Simulation summary

1. bare (-111) surface of monoclinic ZrO2, ligand transfer O* + NbF5 → O-NbF4* + F*, which hands F to a top Zr atom (originally bonded to 6 O), surface unit cell of 1.33 nm²: r2SCAN+rVV10 TS Bader partial charge on the reacting Zr atom 2.72 e, TS Bader partial charge on the reacting O atom -1.15 e, TS Bader partial charge on the reacting Nb atom 3.00 e, TS Bader partial charge on the reacting F atom -0.73 e
2. β-ZrF4(100), ligand transfer F* + AlH(CH3)2 → H* + AlF(CH3)2, which hands H to a top Zr atom (originally bonded to 6 F), 1.54 nm² cell: r2SCAN+rVV10 TS Bader partial charge on the reacting Zr atom 2.76 e, TS Bader partial charge on the reacting F atom -0.85 e, TS Bader partial charge on the reacting Al atom 2.40 e, TS Bader partial charge on the reacting H atom -0.53 e